We ran ωB97M-V//ωB97X-D3(BJ) on the reactant complex of the gas-phase reaction Ru(C2H5)Cp(CO) + SiH3NHSiH3 → RuH(N(SiH3)2)(C2H5)Cp(CO) (singlet; second reactant: a molecular model of an imide bridge; surface modeled: silicon nitride) (remark: not checked against measurements) and found that its enthalpy at 298 K relative to the separated reactants is -39.1 kJ/mol.

When Ta on Ga's site in wurtzite GaN in P63mc (charge +2, no free-carrier scattering, 1e20 defects/cm³, averaged over directions) is calculated with r²SCAN + T-matrix and Boltzmann transport (remark: this method missed its lab check on dopants that give free carriers; the defect's scattering is probably a little low), the reduction of the lattice thermal conductivity at 300 K is 58 % and the added thermal resistivity at 300 K is 5.7 m K/kW.

We ran r²SCAN ΔSCF on r²SCAN+rVV10 geometries on a Ru atom (in C8H8O2Ru; bonded to 6 C, and to O of the surface) of the adsorbed product of the step Ru(chd)(CO)3 → Ru(chd)(CO)2* + CO (chd = 1,3-cyclohexadiene) on OH-terminated α-cristobalite SiO2(101) bearing 4.9 single Si–OH groups per square nanometer (surface concentration Γ = 0.61 nm⁻²) (remark: not checked against measurements; the product may have lower forms; less sure for a transition metal in a compound) and found that its core-level Ru 3d5/2 binding-energy shift (relative to Ru bonded to 7 C in gaseous Ru(chd)(CO)3) is -0.94 eV, its initial-state part of the Ru 3d5/2 shift (relative to Ru bonded to 7 C in gaseous Ru(chd)(CO)3) is -0.47 eV and its final-state (screening) part of the Ru 3d5/2 shift (relative to Ru bonded to 7 C in gaseous Ru(chd)(CO)3) is -0.47 eV.

We ran rev-vdW-DF2//r²SCAN+rVV10 on the ligand transfer F* + Hhfac → hfac* + HF, which hands hfac to a top Al atom (originally bonded to 2 O and 2 F) on amorphous Al2O3 with 7.2 F per nm² (1.11 nm² cell) (remark: not checked against measurements; one patch of a glass that a learned potential made; the surface is metastable, as it has a lower form) and found that its adsorption energy before reaction (negative if bound) is -1.19 eV, its reaction energy (from the separated reactants to the separated products) is -0.23 eV, its reaction energy (from the separated reactants to the adsorbed products, before desorption) is -0.46 eV, its desorption energy of the gaseous product is 0.23 eV and its reaction energy (from the separated reactants to the separated products, in the surface's lowest form found) is -0.45 eV.

We ran rev-vdW-DF2 on the (101) surface of RhSi in Pnma (outer planes as cut: Si/Si/Si/Si at depths of 0.0/0.5/1.6/2.0 Å, axes: 5.6 × 3.1 × 6.4 Å) (remark: not checked against measurements; the surface reconstructs far from this termination) and found that its surface energy (at mid-range chemical potentials) is 2.67 J/m2, its surface energy (Si-poor limit) is 3.28 J/m2 and its surface energy (Si-rich limit) is 2.06 J/m2.

When CoI* → Co* + I* on CoSi(100) (Co/Si termination) is calculated with rev-vdW-DF2 (remark: this method missed its lab check), the activation barrier from the adsorbed reactant is 0.83 eV.

When the gas-phase reaction SiCl3N(C(CH3)(NCH3))(CH3) → SiCl3NC(CH3)(NCH3) + CH3 is calculated with r²SCAN+rVV10//PBE0-D3(BJ) (remark: not checked against measurements), the reaction enthalpy at 298 K is 322.8 kJ/mol.

When the reaction BuPO3H2 → O2P(OH)Bu* + H* (by O-H scission; BuPO3H2 = butylphosphonic acid) on non-crystalline Ta2O5 with 4.7 surface OH groups per square nanometer (1.27 nm² surface unit cell) is calculated with ωB97M-V//r²SCAN+rVV10 (remark: not checked against measurements; one patch of a glass that a learned potential made; the slab has a lower form), the reaction energy (from the separated reactants to the adsorbed products) is -1.91 eV.

When the elementary step *CH2CH → *C2H2 + *H over Sc/Si-terminated ScSi(010) (lattice parameters ordered c < a < b) is calculated with harmonic transition-state theory on r²SCAN+rVV10//rev-vdW-DF2 (remark: the same calculation in rev-vdW-DF2 missed its lab check on barriers; the program warned about an electronic state), the log10 of the backward rate constant in s⁻¹ (300 °C, per site at unit coverages) is 3.6.

When the reaction Hf(MeCp)2Me(OMe) → C14H19HfO* + H* (by C-H scission; Hf(MeCp)2Me(OMe) = methoxo(methyl)bis(methylcyclopentadienyl)hafnium) on bare Cu(111) surface (1.48 nm² surface unit cell) is calculated with rev-vdW-DF2//r²SCAN+rVV10 (remark: not checked against measurements), the reaction energy (from the separated reactants to the adsorbed products, with the surface annealed) is -0.53 eV.

When the aqueous cleavage of the Ga-N bond of GaCl2(H2O)-NH2 (a cluster model of GaN) by H3PO4 (3 further explicit waters, etchant at 1 mol/L, a path on which the metal first binds the new group) is calculated with PBE0-D3(BJ)/SMD//B3LYP-D4 (remark: this method missed its lab check; the metal has fewer neighbors than in many solids, so may react far more easily than its film; the metal may hold too few waters; ωB97M-V's barriers on metals are below measured ones), the Gibbs energy barrier at 25 °C (largest rise from the reactants or any minimum reached first) is 62.5 kJ/mol and the log10 of the Eyring rate per bond in s⁻¹ (25 °C, 1 mol/L of etchant) is 1.8.

When gaseous RuCl(CO)3⁺ (singlet, cation of: tricarbonylchlororuthenium) is calculated with ωB97X-D3(BJ), the Hirshfeld charge on the Ru atom is 0.57 e, the Hirshfeld charge on the Cl atom is -0.10 e, the least positive Hirshfeld charge on one carbonyl ligand is 0.16 e and the most positive Hirshfeld charge on one carbonyl ligand is 0.18 e.